- rhombohedral ordered Mg0.8Zn0.2O (space group R-3m, #166), -0.8% biaxial strain in the (0001) plane: r2SCAN total energy per atom referenced to zero strain 1.692 meV per atom, average in-plane stress (tensile positive) -3.360 GPa
- tetragonal Al3P2As (space group I-4m2, #119), -0.5% biaxial strain in the (110) plane: GFN1-xTB (tight binding) total energy per atom referenced to zero strain 0.320 meV per atom, average in-plane stress (tensile positive) -0.488 GPa
- SrCaBi2O6 (space group R3), -2.25% biaxial strain in the (10-10) plane: PET-MAD-S 1.6 (machine-learned potential) total energy per atom referenced to zero strain 7.217 meV per atom, average in-plane stress (tensile positive) -3.420 GPa
- hexagonal ZnMoN2 (space group P63/mmc, #194), +1.5% biaxial strain in the (10-10) plane, other dimensions held: LDA total energy per atom referenced to zero strain 8.714 meV per atom, average in-plane stress (tensile positive) 9.341 GPa
- tetragonal SbSO (space group I4/mmm, #139), -1% uniaxial strain along [110]: PET-MAD-S 1.6 (machine-learned potential) total energy per atom referenced to zero strain 1.076 meV per atom, uniaxial stress (tension positive) -1.907 GPa
- tetragonal RbK3Na4S4 (space group I4mm, #107), +1.8% shear strain between [100] and [001]: PET-OMat-S (machine-learned potential) total energy per atom referenced to zero strain 0.339 meV per atom, shearing stress (τ) 0.215 GPa
- orthorhombic cobalt monosilicide (CoSi) (space group Immm, #71), +3.38% shear strain between [010] and [001]: GFN1-xTB (tight binding) total energy per atom referenced to zero strain 5.654 meV per atom, shearing stress (τ) 4.263 GPa
- HgBe3S2Se2 (space group Pmm2), +1.6% biaxial strain in the (001) plane: MACE-MPA-0 (machine-learned potential) total energy per atom referenced to zero strain 2.962 meV per atom, average in-plane stress (tensile positive) 1.570 GPa
- rhombohedral Cd4Zn3S5Te2 (space group R3m, #160), -0.5% biaxial strain in the (0001) plane: r2SCAN total energy per atom referenced to zero strain 0.374 meV per atom, average in-plane stress (tensile positive) -0.475 GPa
- rhombohedral manganese metasilicate (MnSiO3) (space group R-3, #148), -0.8% biaxial strain in the (0001) plane: rigid-ion Morse (force field) total energy per atom referenced to zero strain 1.598 meV per atom, average in-plane stress (tensile positive) -3.332 GPa
- orthorhombic strontium hafnate (SrHfO3) (space group Cmcm, #63), -1% biaxial strain in the (001) plane: PET-MAD-S 1.6+D3(BJ) (machine-learned potential) total energy per atom referenced to zero strain 2.457 meV per atom, average in-plane stress (tensile positive) -2.910 GPa
- 8H-silicon carbide, -1.5% uniaxial strain along [1-100]: LDA total energy per atom referenced to zero strain 3.766 meV per atom, uniaxial stress (tension positive) -7.259 GPa